DFT results

- a free-standing (101) film of 6 cation layers cut from tetragonal (P42/nmc) ZrO2, indexed on a 3.6 × 3.6 × 5.2 Å cell, 1×2 cell, bare: r2SCAN+rVV10 (remark: not checked against measurements) surface stress σ$_s$ parallel to the 7.19 Å side of the cell (+ tensile, − compressive) 3.26 N/m, surface stress ⊥ 7.19 Å cell edge (+ tensile, − compressive) 4.54 N/m, magnitude of the surface stress f$_{xy}$ (x along the 7.19 Å cell edge) 0.01 N/m